{"formula": "I in place of one Mo atom 0.1 Å below the Mo/Si-terminated tetragonal MoSi2(110) surface", "case": "I relaxes off the site", "xc": "r2SCAN+rVV10 on rescaled rev-vdW-DF2 geometries", "remark": "the same calculation in rev-vdW-DF2 missed its lab check on pure metals; metastable, as the impurity lies lower away from the site", "substitution energy of I for Mo (I referenced to gas-phase HI minus ½ H2, Mo to solid Mo) [eV]": 0.52, "energy change on moving the impurity to this site from an equivalent site 4.6 Å below the surface [eV]": -8.35}
{"formula": "B in place of one Ti atom 1.8 Å below the Si-terminated C54-TiSi2(111) surface", "case": "axes a < b < c, B relaxes off the site", "xc": "BEEF-vdW on rescaled rev-vdW-DF2 geometries", "remark": "the same calculation in rev-vdW-DF2 missed its lab check on pure metals; the clean surface is partly reconstructed; a host atom moved far off its site; metastable, as the impurity lies lower away from the site", "reaction energy of B-for-Ti substitution by BH3 gas, with 3/2 H2(g) and solid Ti as by-products [eV]": 3.16}
{"formula": "single Mo-for-Ni substitution 1.7 Å under the mixed Ni–Si termination of NiSi(111)", "case": "lattice parameters b < a < c", "xc": "RPBE on rescaled rev-vdW-DF2 geometries", "remark": "the same calculation in rev-vdW-DF2 missed its lab check on pure metals", "formation energy of substitutional Mo on the Ni site, referenced to solid Mo and ferromagnetic solid Ni [eV]": 1.23, "energy change on moving the impurity to this site from an equivalent site 4.0 Å below the surface [eV]": -0.06}
{"formula": "substitutional Mn atom in the top layer of Ru(0001)", "xc": "rev-vdW-DF2", "remark": "this method missed its lab check on pure metals", "E_sub (vs. free Mn atom and solid Ru) [eV]": -4.08, "energy change on moving the impurity to this site from an equivalent site 4.2 Å below the surface [eV]": -0.22}